At the r2SCAN meta-GGA level, cubic SrB₆ (strontium hexaboride) [Pm3̄m] shows a V/N of 10.5 Å^3/atom.
According to r2SCAN meta-GGA, tetragonal Hf₂TiSb [I4̄] has a V/N of 21.0 Å^3/atom.
At the r2SCAN meta-GGA level, tetragonal LiMgTcSi [P4/nmm] shows a V/N of 14.4 Å^3/atom.
At the DFT (PBEsol) level, tetragonal TlThTe [P4/nmm] shows a V/N of 28.8 Å^3/atom.